Simulation summary

Q: What does LDA give for ordered Ba0.5Sr0.5CaZnTe3 [Amm2]?
A: The volume is 29 Å³/atom.